We ran r2SCAN+rVV10 on Cmcm ScGe2(010) on I4/mmm Sr3Ti2O7(001), fit 2 (remark: this method failed a lab check: work of separation) and found that its interfacial work of separation is 1.04 J/m^2.

When CdS (110) [F-43m]/PbS (100) [Fm-3m], fit 3 is calculated with r2SCAN+rVV10, the interfacial work of separation is 0.393 J/m^2, the minimum interfacial distance is 2.73 Å and the dipole-induced potential shift at the interface is 1.24 eV.